- trigonal trimagnesium diantimonide: r2SCAN+rVV10 formation energy -0.49 eV/atom [lab value: formation enthalpy -313 kJ/mol (trigonal, 298 K)]
- MnRhP in P4/nmm: r2SCAN formation energy -0.63 eV/atom
- Ta₂Nb₅C₃Te₈ in P-3m1: PBE formation energy -0.48 eV/atom
- Ti4MoC5 in I4/m: r2SCAN formation energy -0.82 eV/atom
- LiSbO3 in Fddd: r2SCAN formation energy -1.84 eV/atom
- PrScSi in I4/mmm: PBE formation energy -0.61 eV/atom
- NbSeBr₃ in C2/c: r2SCAN+rVV10 formation energy -0.98 eV/atom
- Nb₄SnB₄S in P-6m2: PBE formation energy -0.70 eV/atom
- tungsten dioxydichloride in Fmm2: r2SCAN formation energy -1.79 eV/atom [lab value: WO2Cl2 (phase not stated): formation enthalpy -791 kJ/mol, or -1.64 eV/atom (single crystal)]
- GdHf₂O₅F in Imm2: r2SCAN formation energy -3.80 eV/atom
- RhPdZn₂ in Fm-3m: r2SCAN formation energy -0.56 eV/atom
- thorium in Fm-3m: r2SCAN formation energy 0.00 eV/atom
- CsAgSiCl6 in P21: r2SCAN formation energy -1.44 eV/atom
- sodium monoxide in Pnma: r2SCAN formation energy -1.30 eV/atom [lab value: Na2O (Fm-3m): formation enthalpy -99 kcal/mol, or -1.43 eV/atom (298 K)]
- NaScSe2 in Fd-3m: r2SCAN formation energy -1.83 eV/atom
- RbSb₂ in C2/m: r2SCAN+rVV10 formation energy -0.40 eV/atom
- CeHf₂O₆ in P4₂/mnm: PBE formation energy -3.37 eV/atom
- NSe₂Br₃ in Fmm2: r2SCAN+D4 formation energy 0.18 eV/atom
- Mn₃NiSi₄ in R3: r2SCAN formation energy -0.34 eV/atom
- Ba₃MgTi₂O₈ in P-3m1: r2SCANh formation energy -3.28 eV/atom
- ZrNbAl₄ in F-43m: r2SCAN formation energy -0.47 eV/atom
- CuScS₂ in Cm, spin-paired calculation: r2SCAN formation energy -1.46 eV/atom
- Mn₂PoTe in P-6m2: r2SCAN+rVV10 formation energy -0.41 eV/atom
- KHPO₃F in P2₁/c: r2SCAN+rVV10 formation energy -2.30 eV/atom
- NaMnCrI₆ in R3: r2SCAN formation energy -0.79 eV/atom
- VCuAl in Imma: r2SCAN formation energy -0.15 eV/atom
- Co3GeO6 in R3: r2SCAN formation energy -1.40 eV/atom
- B2 HoAu: PBE formation energy -0.88 eV/atom
- K2MnOF4 in P4/mmm: r2SCAN+U formation energy -2.71 eV/atom
- Ba₃Cr₂S₆ in R-3m: r2SCAN formation energy -1.72 eV/atom
- Be(NH2)Br in C2221: r2SCAN+rVV10 formation energy -0.89 eV/atom
- MnPd₅P in P4/mmm: r2SCAN formation energy -0.53 eV/atom